Simulation summary

| Crystal | Space group | Functional | Result |
|---|---|---|---|
| Be3HgS4 (beryllium mercury sulfide) | P-43m | r2SCAN | elastic constant C44 48.70 GPa; VRH Poisson's ratio 0.295; polycrystalline longitudinal elastic wave velocity v_l 5.704 km/s; isotropic aggregate V_S 3.076 km/s; θ_D from elastic constants 397.1 K |
| Mg3Nb6O11 | P-3m1 | HSE06 | calculated electronic band gap 1.23 eV |